| Compound | Space group | Case | Theory | Remark | Result |
|---|---|---|---|---|---|
| ZnSb2 | P21/c | (001) surface, 8.6 Å film | GGA-PBEsol | - | VBM depth below vacuum 4.5 eV |
| Sr₃PdCu(010) slab | P2₁/m | 8.3 Å film | r²SCAN | - | DOS near E_F (about ±0.2 eV) 0.565 states/eV per atom |
| Rb₂WClI₅ | I4mm | - | r²SCAN | - | formation energy from the elements -1.0 eV atom⁻¹ |
| FePt₅(101) slab | P4/mmm | 8.0 Å film | GGA-PBEsol | - | DOS near E_F (about ±0.2 eV) 1.296 states/eV per atom; spin polarisation of the electronic states near the Fermi level 3.26 %; maximum atom-resolved spin moment 3.108 μ_B |
| BaCu₂Se₂(112̄0) slab | P3̄m1 | 4.2 Å film | HSE | - | E_surf 0.2 J/m² |
| Cd₅S₂SeTe₂(010) slab | Cm | 6.5 Å film | GGA-PBEsol | - | EA 4.0 eV |
| SnGe2Si5 | I-42m | neutral Ge vacancy, 32-atom cell | r²SCAN | - | average nearest-neighbor outward relaxation at the defect site -0.160 Å; maximum host-atom displacement 0.186 Å |
| SrAgCu₂Sb₂ | P3̄m1 | substitutional La impurity at the Sr site, 1 in 4 | vdW-DF-cx | doubtful: it includes the strain energy of another functional's geometry | ΔE_sub -0.6 eV |
| WTiSiGe₃ | C2 | - | GGA-PBEsol | - | lowest ω_opt(Γ) (< 0 if imaginary) 109.2 cm⁻¹ |
| Ta3WMo | C2/m | - | EAM (force field) | - | volume per atom 17 A^3/atom |
| Zn8S3Se3Te2 | P3m1 | As substituting for Te (site 1 of 2), 1 in 6 | SevenNet-l3i5 (machine-learned potential) | - | ΔE_sub 0.7 eV |
| NiAl₅ | - | thin film exposing the (110) face, about 8 Å thick, with Co for the outermost Al | r²SCAN | - | net magnetic moment μ 0.6 μB/atom |